Calculated properties

At the ωB97X level, CuAgB2Se4 (I-4) ((001) in-plane biaxial strain of +0.5%) shows a calculated smallest direct gap of 7.014 eV.
At the r2SCAN level, Ga2Te3 (Imm2) shows a calculated smallest direct gap of 0.741 eV.
According to HLE16, NaInP (P-1) has a calculated smallest direct gap of 1.394 eV.
At the HSE06 level, SrN6 (P2_1/m) shows a calculated smallest direct gap of 5.167 eV.
According to HSEsol, Pb2MgGeS4 (Pmm2) has a calculated smallest direct gap of 0.427 eV.
At the HSE06 level, BeAg2GeS4 (I-42m) shows a calculated smallest direct gap of 1.874 eV.
At the HSE06 level, Sr4PbSeI2 (P2/m) (on the lattice of Ba4PbSeI2) shows a calculated smallest direct gap of 0.263 eV.
According to HSE06+D3(BJ), Ta2PdS6 (C2/m) ((001) in-plane biaxial strain of +1.5%) has a calculated smallest direct gap of 0.877 eV.
According to HSE06, AuIn3As2S2 (P-4m2) has a calculated smallest direct gap of 0.205 eV.
According to r2SCAN, C7H4Br2O (P2_1/m) has a calculated smallest direct gap of 2.430 eV.
According to DD-r²SCANH+SOC, RbAu2PSe4 (I222) ((001) in-plane biaxial strain of +1.5%) has a calculated smallest direct gap of 2.767 eV.
According to HISS, C3H5Br5NNb (Pna2_1) (in the C3H5Cl5NNb lattice) has a calculated smallest direct gap of 2.996 eV.
At the HSE06+D3 level, C10H4N2S2 (P-1) ((010) in-plane biaxial strain of -0.5%) shows a calculated smallest direct gap of 3.007 eV and a hole effective mass (harmonic mean over directions) of 2.033 mₑ.
At the r²SCANh level, PbZrO3 (R-3c) (in the CaZrO3 lattice) shows a calculated smallest direct gap of 4.026 eV.
At the HSE06+D3(BJ) level, SnZnSe2 (P3m1) shows a calculated smallest direct gap of 0.856 eV and a hole effective mass (harmonic mean over directions) of 0.236 mₑ.
At the GW (G0W0 from HSE06) level, Sc2GaAlN4 (I-4) (-3% uniaxial strain along [110]) shows a calculated smallest direct gap of 4.265 eV.